First-principles data

formula	case	method	remark	result
unsupported (112) nanosheet comprising 8 cationic layers of t-HfO$_{2}$ (P42/nmc)	indexed with a = 3.6 Å, b = 3.6 Å, c = 5.2 Å, 2 × (O → 2 F) per 36 Å² surface cell on each side	PBEsol on r2SCAN+rVV10 geometries	not checked against measurements; the bare film is only metastable; it may have no barrier to the lower form; only metastable	energy change from the bare film (per O replaced by 2 F, taking up HF and giving off H2O, negative if favorable) -2.563 eV
a free-standing (001) film of 6 cation layers cut from polar orthorhombic (Pca21) Hf0.5Zr0.5O2	polar axis c, Hf and Zr in alternate planes, with 1 × (F⁻ added on the positive face and H⁺ added on the negative face) per 26 Å² cell	r2SCAN on r2SCAN+rVV10 geometries	not checked against measurements; rough, as the bare film leaves this phase	energy change from the bare film (per pair of charges put on the faces, taking up HF, negative if favorable) -0.951 eV
free-standing wz-ZnO(0001) (bulk space group P6_3mc, thickness of 6 cation layers)	(2×2) surface cell of 36 Å², F⁻ added to the positive face and H⁺ to the negative face, 3 of each	r2SCAN on r2SCAN+rVV10 geometries	not checked against measurements; unsure, as the film's gap is nearly or fully closed in r2SCAN+rVV10; includes the effect of the field from its faces' net charge; the bare film is only metastable	energy change from the bare film (per pair of charges put on the faces, taking up HF, negative if favorable) -1.909 eV
Pca2_1 ZrO$_{2}$ (001) slab in vacuum (6 cation layers)	polar axis along c, 1 H$_{2}$O adsorbed on each surface and 1 H⁺ transferred from the positive to the negative surface per 27 Å² cell	r2SCAN+rVV10	not checked against measurements; rough, as the bare film leaves this phase	energy change from the bare film (per cell, taking up H2O, negative if favorable) -2.983 eV
unsupported monoclinic θ-Al$_{2}$O$_{3}$(001) film (C2/m, 6 cation layers)	Miller indices referred to a 11.8 × 2.9 × 5.6 Å cell, 2×1 surface cell, 2 H$_{2}$O adsorbed per 34 Å² cell on each surface	r2SCAN on r2SCAN+rVV10 geometries	the same calculation in r2SCAN+rVV10 missed its lab check	energy change from the bare film (per H2O taken up, negative if favorable) -2.473 eV